Simulation summary

Task: estimate the DFT (r2SCAN) result for rhodium aluminide in Pm-3m (under uniaxial tension along [111], all other stress components relaxed).
Answer: separation of the rhodium–aluminum neighbours most extended by the load at 12.5% applied tensile strain 2.900 angstrom and separation of the rhodium–aluminum neighbours most extended by the load at 15% applied tensile strain 2.964 angstrom